DFT results

## TlTeI3 [P21/c]
HSEsol results
calculated energy band gap: 1.6 eV

## Sc5Rh15B [P4/mmm]
r2SCAN results
E_form: -0.7 eV atom⁻¹